Computed values

B2 RuAl
functional: WC
density of electronic states g(E) within roughly 0.4 eV on either side of the Fermi level: 0.744 states/eV per atom

TiMo₂ReS₈ in Pmm2
functional: PBE+D3(BJ)
density of electronic states g(E) within roughly 0.4 eV on either side of the Fermi level: 0.445 states/eV per atom

pyrite-type NiS₂ in Pa3̄, Ni(S)×, 24-site supercell
functional: MS2
density of electronic states g(E) within roughly 0.4 eV on either side of the Fermi level: 0.758 states/eV per atom

tetragonal SnO, H(O), -0.75% equibiaxial strain parallel to (001), H doping level 12.5%
functional: PBE+D3(BJ)
density of electronic states g(E) within roughly 0.4 eV on either side of the Fermi level: 0.171 states/eV per atom

Fe₆PtAu in P4/mmm, Va(Fe)× (next to 8 Fe and 4 Pt), 32-site supercell
functional: GGA-PBEsol
density of electronic states g(E) within roughly 0.4 eV on either side of the Fermi level: 1.039 states/eV per atom
spin polarization P close to the Fermi level: -49.07 %
cell spin magnetic moment: 62.49 μ_B
maximum site-projected spin moment: 2.711 μ_B

SnSTe in P3m1
functional: r2SCAN+D3(BJ)
density of electronic states g(E) within roughly 0.4 eV on either side of the Fermi level: 0.254 states/eV per atom

TiNbRu4Al2 in R-3m, neutral C interstitial, 32-atom cell
functional: r²SCAN
remark: doubtful
density of electronic states g(E) within roughly 0.4 eV on either side of the Fermi level: 0.237 states/eV per atom

TiGeSi in F222, As(Si), 1 out of 12
functional: GGA-PBEsol
density of electronic states g(E) within roughly 0.4 eV on either side of the Fermi level: 0.355 states/eV per atom

TaMo₃S₈ in P6̄m2
functional: GFN1-xTB (tight binding)
remark: doubtful: it relaxed to a cell whose proportions differ from the given one's by over 8%
density of electronic states g(E) within roughly 0.4 eV on either side of the Fermi level: 0.222 states/eV per atom

TiP-type ZrAs, Va(Zr)×, 32-site supercell
functional: GGA-PBEsol
density of electronic states g(E) within roughly 0.4 eV on either side of the Fermi level: 0.392 states/eV per atom

SnSiGe₂ in R3m, C(Ge) (next to 1 Si and 3 Sn), with 25% carbon
functional: GGA-PBE
density of electronic states g(E) within roughly 0.4 eV on either side of the Fermi level: 0.111 states/eV per atom

IrPt₃Ag₄ in P6̄m2
functional: revPBE
remark: doubtful
density of electronic states g(E) within roughly 0.4 eV on either side of the Fermi level: 0.676 states/eV per atom

Na₆HgSb in P6̄m2
functional: SCAN
density of electronic states g(E) within roughly 0.4 eV on either side of the Fermi level: 0.373 states/eV per atom

Hf₃Zr₂S₅Te₅ in P3m1, Sc(Zr) (site 1 of 2), with 25% scandium
functional: optB88-vdW
density of electronic states g(E) within roughly 0.4 eV on either side of the Fermi level: 0.241 states/eV per atom

Li₂CdPb in Fm3̄m, Au(Cd), 1 out of 8
functional: GGA-PBE
remark: doubtful
density of electronic states g(E) within roughly 0.4 eV on either side of the Fermi level: 0.295 states/eV per atom

L12 Ni₃Si, Hᵢ×, 32-site supercell
functional: LDA
density of electronic states g(E) within roughly 0.4 eV on either side of the Fermi level: 0.483 states/eV per atom

WC-type NbN in P6̄m2
functional: rev-vdW-DF2
density of electronic states g(E) within roughly 0.4 eV on either side of the Fermi level: 0.126 states/eV per atom

ZrN in P63/mmc, P substituting for N, 12.5% P
functional: GGA-PBEsol
density of electronic states g(E) within roughly 0.4 eV on either side of the Fermi level: 0.279 states/eV per atom

Ge₃Si₃C₂ in Pmm2
functional: PBEsol+D3(BJ)
remark: doubtful: the average over energy may be far from the value at the Fermi level itself, and can even change the other way
density of electronic states g(E) within roughly 0.4 eV on either side of the Fermi level: 0.166 states/eV per atom

Zr2CO in R-3m, neutral Zr vacancy, 28-atom cell
functional: GGA-PBEsol
density of electronic states g(E) within roughly 0.4 eV on either side of the Fermi level: 0.269 states/eV per atom

Cu₄O₃ in I4₁/amd, Va(O)× (site 1 of 2), 28-site supercell
functional: GGA-PBEsol
density of electronic states g(E) within roughly 0.4 eV on either side of the Fermi level: 0.489 states/eV per atom
spin polarization P close to the Fermi level: -5.94 %
maximum site-projected spin moment: 0.150 μ_B

NbTi3Si4 in Pmmm, neutral Ti vacancy (next to 8 Si and 4 Ti), 32-atom cell
functional: r²SCAN
density of electronic states g(E) within roughly 0.4 eV on either side of the Fermi level: 0.569 states/eV per atom

W₃Ge₂Si₄ in Fmm2, Va(Si)× (next to 4 Ge, 1 Si and 5 W), 27-site supercell
functional: LDA
density of electronic states g(E) within roughly 0.4 eV on either side of the Fermi level: 0.346 states/eV per atom

NiCoO₂ in R3̄m, Bi(Co), 1 out of 7
functional: TPSS
density of electronic states g(E) within roughly 0.4 eV on either side of the Fermi level: 0.460 states/eV per atom
spin polarization P close to the Fermi level: -27.26 %
cell spin magnetic moment: 4.621 μ_B
maximum site-projected spin moment: 0.823 μ_B

TaWS₂Se₂ in P3m1, S(Se)× (next to 3 W), 24-site supercell
functional: vdW-DF-C09
density of electronic states g(E) within roughly 0.4 eV on either side of the Fermi level: 0.350 states/eV per atom

Cu3Au-type PdAu₃, Nᵢ×, 32-site supercell
functional: GGA-PBE
density of electronic states g(E) within roughly 0.4 eV on either side of the Fermi level: 0.352 states/eV per atom

rutile IrO₂, Oᵢ×, 24-site supercell
functional: r²SCAN
density of electronic states g(E) within roughly 0.4 eV on either side of the Fermi level: 0.454 states/eV per atom

Ta₂W₂CN₃ in Cmm2, Va(C)×, 32-site supercell
functional: LDA
density of electronic states g(E) within roughly 0.4 eV on either side of the Fermi level: 0.311 states/eV per atom

δ-MoN in P63mc, In substituting for Mo (site 1 of 2), 1 in 16
functional: GGA-PBEsol
density of electronic states g(E) within roughly 0.4 eV on either side of the Fermi level: 0.408 states/eV per atom

FeCoNi in I4mm, Pt(Co), 1 out of 9
functional: r²SCAN
density of electronic states g(E) within roughly 0.4 eV on either side of the Fermi level: 0.778 states/eV per atom
spin polarization P close to the Fermi level: -66.31 %
cell spin magnetic moment: 46.83 μ_B
maximum site-projected spin moment: 2.928 μ_B

Pd₄S in P4̄2₁c, Se(S), 1 out of 8
functional: r2SCAN+SOC
density of electronic states g(E) within roughly 0.4 eV on either side of the Fermi level: 0.549 states/eV per atom

LuOs₃B₂ in P6/mmm
functional: GGA-PBEsol
density of electronic states g(E) within roughly 0.4 eV on either side of the Fermi level: 0.560 states/eV per atom